First-principles data

| Crystal | Theory | p-type doping limit above the G0W0 VBM [eV] | E_CBM(G0W0) − EF at the n-type doping limit [eV] |
|---|---|---|---|
| rutile SnO2 | r²SCAN for the defects, against the other code's G0W0 band edges | 1.01 | -2.48 |